| compound | space group | case | theory | strain-induced change in total energy [meV per atom] | average in-plane normal stress (+ tensile, − compressive) [GPa] |
|---|---|---|---|---|---|
| Be5ZnO6 | Cm, monoclinic | +2% biaxial strain in (001), no Poisson relaxation | SevenNet-0+D3(BJ) (machine-learned potential) | 8.922 | 8.970 |